DFT results

| Crystal | Symmetry | Case | Functional | Remark | Result |
|---|---|---|---|---|---|
| SiO2 on Si3N4 | - | O atom (bonded to 2 Si at 1.63 to 1.70 Å with an angle of 132°; 1.6 Å from the defect's centre; 0.7 Å into the amorphous Si3N4 from the interface) at a regular Si atom (as a self-trapping site) (charge -2; 1.0 Å into the amorphous Si3N4 from the interface) in a stack | PBEsol ΔSCF on HSE06 geometries | atoms' shifts narrowly missed their lab check; one small model of the interface; a lower structure may be missing | O 1s BE shift vs. the same atom without the defect -1.77 eV; O 1s initial-state shift referenced to the same atom without the defect -1.64 eV; contribution of final-state screening to the oxygen 1s XPS shift compared with the same atom without the defect -0.13 eV |
| Ge | - | substitutional gold atom, at the measured lattice, charge 0, spin 1/2, about Cs symmetry, nucleus: Ge with 4 Ge at 2.45 Å, 4.0 Å from the atom with the most spin, mean of 2 alike | DFT-HSE06 | sensitive to the k-mesh | net unpaired spin inside the atomic Voronoi polyhedron 0.034 electrons; PAW-sphere s spin population of the atom 0.002 electrons; PAW-sphere p spin population of the atom 0.019 electrons; atomic d spin population ρd (PAW sphere) 0.001 electrons |
| Ru diffusion along the coincidence-site-lattice interface between Rh(111) and Al-terminated α-Al2O3(0001) | - | 3:1 heterointerface supercell, azimuthal angle 30°, misfit strain of -2.2% and -2.2% accommodated in Al2O3 | DFT-PBEsol | the same calculation in r2SCAN missed its lab check; an idealized interface; not relaxed in its magnetic state; the cell's two interfaces act on each other across the thin layer | segregation energy from the energetically most favorable site in bulk rhodium (negative if exothermic) -0.11 eV |
| a-InGaZnO (In:Ga:Zn = 2:2:1) | - | O atom (neighbours Ga at 1.86 Å (which has 4 O), Ga at 1.88 Å (4 O), In at 2.18 Å (5 O)), pristine structure from quench run 6, 1 eV line broadening, absolute energy scale set by the measured peak of ZnO | r2SCAN with a full core hole | such values missed their lab check; a learned potential made the glass | O K-edge absorption onset at a cross section of 0.25 Mb 532.48 eV; O K-edge absorption centroid position in the 528–548 eV window 538.76 eV; O K-edge NEXAFS peak position (1st of 3) 535.1 eV; photon energy of O K-edge absorption peak 2 of 3 537.9 eV; O K-edge XANES peak position (peak 3 of 3) 546.5 eV |
| orthorhombic ZrSi2 | Cmcm | nickel diffusing by the vacancy mechanism, Zr-site substitution with a V_Zr partner, c < a < b setting, rich conditions bounded by elemental references or zero vacancy formation energy, other phases neglected | PBEsol on r2SCAN geometries | the same calculation in r2SCAN missed its lab check; diffusion in real samples may be far faster | Zr-rich activation energy for diffusion via equilibrium vacancies 6.97 eV; Si-rich activation energy for diffusion via equilibrium vacancies 4.69 eV |
| 4H-SiC | - | sulfur–carbon defect pair (S_{C}–C_{i}), hexagonal C site, spin moment 0 μB in charge state +2 and 1 μB in charge state +1 | DD-r2SCAN | it has rearranged away from the named sites; the pair isn't bound at some charges; the carrier changes its orbital on the way; such barriers missed their lab check, and real ones can be far lower | classical hole trapping barrier from configuration-coordinate potential energy curves, defect charge +1 before capture 0.13 eV; Marcus barrier for hole capture in charge state +1 0.11 eV |
| single H adatom on clean RuAl(110) | - | - | RPBE | not checked against measurements | adsorption energy referenced to the isolated gas-phase atom (negative if bound) -2.813 eV |
| adsorbate-free AlN(10-10) | - | band of the Al-N stretch of N bonded to Al and two C (one mode per cell) at the reacting site after the step Hf(NMe2)4 → Hf(NMe2)3* + NMe2*, cell area 0.9 nm² | HSE06-D3(BJ) | the product may have lower forms; less sure, as it couples to atoms that were held | harmonic normal-mode frequency 610 cm-1 |
| AlH(CH3) on Al/Co-terminated CoAl(110) with 3.3 preadsorbed PF3 per nm² | - | surface cell area 0.91 nm² | r2SCAN+rVV10//rev-vdW-DF2 | the same calculation in rev-vdW-DF2 missed its lab check on clean surfaces; a bond is so stretched that an adsorbate may be little more than its pieces; the slab's lower magnetic state isn't used | ΔEf vs. Al(s) and CH4(g) -1.86 eV; adsorption energy relative to that on the clean surface (positive = destabilized) -0.09 eV |
| clean Ta-terminated θ-TaN(0001) | - | ordered monolayer of the amine C12H27N (R-NH2 → RNH2*, R = dodecyl), molecular coverage 4.48 nm⁻², 1 per periodic cell | rev-vdW-DF2 | this kind of calculation missed its lab check | molecular layer thickness, taken as the vertical distance from the uncoated surface's top atom to the layer's top atom, H not counted 14.6 Å |
| cubic AuAl2 | Fm-3m | nickel incorporated on the aluminum sublattice, chemical potentials bounded by the elemental phases or spontaneous vacancy formation, competing compounds not considered | PBEsol on r2SCAN geometries | not checked against measurements | solution energy of Ni under Au-rich conditions, relative to bulk Ni 0.53 eV; solution energy of Ni under Al-rich conditions, relative to bulk Ni 1.20 eV |
| the reaction [CH3][N]1[Si]2[N]([CH3])[C]12[CH3]* → cyclo[C(CH3)(NCH3)N(CH3)Si]* on Ni/Si-terminated NiSi(010) (axes b < a < c) | - | - | r2SCAN+rVV10//rev-vdW-DF2 | the same calculation in rev-vdW-DF2 missed its lab check; further bonds break past the saddle | energy barrier for the surface reaction from the adsorbed initial state 0.33 eV |